Computed values

crystal  space group  theory  result
HfZr6Zn  Pm-3  r²SCAN  dNN(Zr–Zr) 2.74 Å; minimum Zr–Zn interatomic distance 3.11 Å; minimum Hf–Zr interatomic distance 3.14 Å
HfFe2Ba3O8  P-3m1  r²SCAN+U  mean Bader charge on barium atoms 1.58 e; mean Bader charge on iron atoms 1.75 e; mean Bader charge on hafnium atoms 2.67 e; mean Bader charge on oxygen atoms -1.36 e
PaSr2K3O6  C2/m  r²SCAN  occupation n_3p per K atom 6.0; normalized first moment of the occupied K 3p projected density of states about the VBM -12.34 eV; occupation n_6d per Pa atom 1.7; normalized first moment of the occupied Pa 6d projected density of states about the VBM -2.01 eV; occupation n_5f per Pa atom 1.5; normalized first moment of the occupied Pa 5f projected density of states about the VBM -0.91 eV
W3PuK2O12  R-3m  r²SCAN+U  occupation n_3p per K atom 6.0; normalized first moment of the occupied K 3p projected density of states about the VBM -12.84 eV; occupation n_6d per Pu atom 1.4; normalized first moment of the occupied Pu 6d projected density of states about the VBM -3.49 eV; occupation n_5f per Pu atom 4.7; normalized first moment of the occupied Pu 5f projected density of states about the VBM -1.27 eV